First-principles data

PW91 run on HfTaSiGe in Pmm2 finished: density of states within about 0.2 eV of the Fermi level = 0.468 states/eV per atom
rev-vdW-DF2 run on FeNbSe4 in P-6m2, uniaxial [11-20] strain of +0.75% finished: density of states within about 0.2 eV of the Fermi level = 0.729 states/eV per atom, spin polarisation near the Fermi level = -15.85 %, largest spin moment on one atom = 1.585 μB, energy relative to the unstrained cell = 0.383 meV/atom, uniaxial stress, positive in tension = 0.860 GPa
r²SCAN run on Ga2NP in R3m finished: density of states within about 0.2 eV of the Fermi level = 0.053 states/eV per atom
rVV10 run on SiSCl2 in C2/m finished: density of states within about 0.2 eV of the Fermi level = 0.228 states/eV per atom
RPBE run on Hf2CSi in Pmc2_1 finished: density of states within about 0.2 eV of the Fermi level = 0.219 states/eV per atom
LDA run on FePSe3 in R-3, at 1.5 gigapascals (remark: doubtful) finished: density of states within about 0.2 eV of the Fermi level = 0.609 states/eV per atom
MS2 run on WMoC in P3m1 finished: density of states within about 0.2 eV of the Fermi level = 0.463 states/eV per atom, mean Fermi velocity = 6.606 10⁵ m/s
PBEsol run on HfZrTi2Si4 in Pm finished: density of states within about 0.2 eV of the Fermi level = 0.283 states/eV per atom
r²SCAN run on IrRh2Sn in I4/mmm, uniaxial [001] strain of +3.6% finished: density of states within about 0.2 eV of the Fermi level = 1.149 states/eV per atom, mean Fermi velocity = 2.344 10⁵ m/s, energy relative to the unstrained cell = 13.97 meV/atom, uniaxial stress, positive in tension = 8.274 GPa
r²SCAN run on TaVN2 in Cm finished: density of states within about 0.2 eV of the Fermi level = 0.399 states/eV per atom
PBEsol+SOC run on Cs2AgAsBr6 in P4/mmm finished: density of states within about 0.2 eV of the Fermi level = 0.131 states/eV per atom
PW91 run on alpha-W, (110) in-plane biaxial strain of +1.5%, no out-of-plane cell relaxation finished: density of states within about 0.2 eV of the Fermi level = 0.474 states/eV per atom, mean Fermi velocity = 7.764 10⁵ m/s, energy relative to the unstrained cell = 14.63 meV/atom, mean in-plane stress, positive in tension = 9.562 GPa